First-principles data

Crystal & Case & Method & Remark & Result \\
\hline
As• site back-bonded to two Ga and one As, near the interface of Al$_2$O$_3$ grown on As-terminated GaAs(001) & 1.2 Å into the GaAs from interface 1, the upper As-terminated (001) face of GaAs against Al2O3, total charge 0, reaction: As• + HF → As-F + H & DFT-HSE06 & one path at one site in one model; the dangling bond's spin starts on another atom; the released atom ends up bonded, not free; an end point may not be fully relaxed; more than one step, with one saddle converged; the path dips below its start; not checked against measurements & forward barrier 2.10 eV \\
a Ge dangling bond (backed by two Si and one Ge) near the interface of SiO2 on relaxed Si0.5Ge0.5(001) & 0.9 Å into the Si0.5Ge0.5 from interface 1, total charge 0, reaction: Ge-H + H2O → Ge-OH + H2 & RPBE & one path at one site in one model; not checked against measurements & forward barrier 2.14 eV; reverse barrier 0.84 eV; reaction energy (final less initial state) 1.30 eV \\